Simulation summary

Q: What does r2SCAN+rVV10 give for the reaction O-H* + O-B(OH)2* → (O)2B(OH)* + H2O (condensation; following O-H* + BCl3 → O-BCl2* + HCl and then O-BCl2* + H2O → O-BCl(OH)* + HCl and then O-BCl(OH)* + H2O → O-B(OH)2* + HCl; the grafted B is bonded to one O of the surface) on a-SiO<sub>2</sub> with 4.1 OH/nm² (1.45 nm² surface cell) (remark: one patch of a glass that a learned potential made)?
A: The d(H–O) at the TS (bond formed) is 1.28 angstrom, the d(B–O) at the TS (bond formed) is 1.60 angstrom, the transition-state interatomic distance of the O–H bond broken in the reaction is 1.17 angstrom, the transition-state interatomic distance of the B–O bond broken in the reaction is 1.52 angstrom and the lower bound on the imaginary vibrational wavenumber of the transition state is 1229 cm⁻¹.

Task: estimate the r2SCAN+rVV10 result for the reaction O-H* + VO(OiPr)3 → O-VO(OiPr)2* + iPrOH (first ligand exchange) on hydroxylated monoclinic HfO<sub>2</sub>(-111) with 2.3 terminal and 2.3 bridging OH/nm² (1.31 nm² surface cell).
Answer: d(H–O) at the TS (bond formed) 1.09 angstrom, d(V–O) at the TS (bond formed) 1.94 angstrom, transition-state interatomic distance of the O–H bond broken in the reaction 1.37 angstrom, transition-state interatomic distance of the V–O bond broken in the reaction 2.13 angstrom and lower bound on the imaginary vibrational wavenumber of the transition state 80 cm⁻¹

Q: What does r2SCAN+rVV10 give for the reaction Si-H* + Ti(C5Me5)(OMe)3 → Si-Ti(C5Me5)(OMe)2* + MeOH (ligand exchange on a hydrogen-ended surface) on Si(100)-(2×1) with a monolayer of hydrogen (one H on every dimerized Si) (1.18 nm² supercell) (remark: the saddle may be that of another motion)?
A: The TS bond length of the new H-O bond is 1.01 angstrom, the TS bond length of the new Ti-Si bond is 3.56 angstrom, the saddle-point distance R(Si···H) of the bond broken in the reaction is 2.19 angstrom and the saddle-point distance R(Ti···O) of the bond broken in the reaction is 2.09 angstrom.